Formula & Space group & Functional & ΔE$_f$ [eV per atom] \\
\hline
Ca$_5$Ir$_3$O$_{12}$ & No. 189 & PBEsol & -2.03 \\